DFT results

HSE06 on r²SCAN geometries gives a Zn atom (bonded to 4 O; 3.88 Å from the defect) at an O vacancy (charge +2; the missing O was bonded to 2 In and 1 Ga; nearest metals In at 2.1 Å, In at 2.3 Å, Ga at 2.7 Å, Ga at 3.3 Å and Ga at 3.9 Å) in underdense amorphous InGaZnO4 of density 4.75 g/cm³ (remark: such values missed their lab check; a learned potential made the glass) a C_Q (e²qQ/h) of ⁶⁷Zn of -27.3 MHz.
rev-vdW-DF2//r²SCAN+rVV10 predicts that tricarbonyl(trimethylenemethane)ruthenium adsorbed on a full inhibitor layer of butylamine (bound by BuNH2 → C4H10N* + ½ H2; 2.5 per nm²) on bare Ru(0001) surface (1.57 nm² supercell) (remark: not checked against measurements; it binds more strongly between the inhibitors) has a molecular adsorption energy (negative if bound) of -0.53 eV.
r²SCAN+rVV10 predicts that a C atom (in a molecule with no bond to the surface; bonded to 3 H and Si; one of 6 alike) of intact adsorbed SiMe3(NHSiMe3) on SiO2 (amorphous, 4.1 surface OH per nm²) (areal coverage of 0.69 per square nanometer) (remark: one small patch, and a learned potential made the glass; the surface is metastable, as it has a lower form) has a carbon–hydrogen bond length of 1.09 angstrom, a carbon–silicon bond length of 1.87 angstrom and a height above the topmost non-hydrogen atom of the adsorbate-free surface of 2.2 angstrom.
r²SCAN+rVV10 gives a B atom (bonded to 3 Cl, and to O of the surface) of intact adsorbed BCl3 on hydroxylated m-HfO2(-111) with terminal and bridging OH coverages of 2.3 and 2.3 nm⁻² (areal coverage of 0.76 per square nanometer) (remark: a bond of the surface opens) a smallest bonded B–Cl distance of 1.83 angstrom, a longest B–Cl bond length of 2.04 angstrom, a distance from adsorbate B to the bonded surface O atom of 1.38 angstrom and a height above the topmost non-hydrogen atom of the adsorbate-free surface of 0.6 angstrom.
r²SCAN+rVV10 predicts that the reaction GeH3CH3(g) → GeH2CH3* + H* (dissociative adsorption) at the two atoms of one dimer (bare Si and bare Si) on bare Si(001)-2×1 surface (2.36 nm² surface cell) (remark: not checked against measurements) has a precursor-state adsorption energy before reaction (negative = bound) of -0.63 eV and an energy change on going from the separated reactants to the product of -2.49 eV.
DFT-HSE06 predicts that a Si_Al center in CuAu-ordered GaAlAs2 (atomically ordered alloy, each species in equilibrium with its pure elemental phase) (remark: not checked against measurements) has an E_form (E_F at midgap) of 1.29 eV, a preferred defect charge q with the electron chemical potential at mid-gap of 1 e and an energy of formation for net charge +1 with the electron chemical potential at the VBM of 0.37 eV.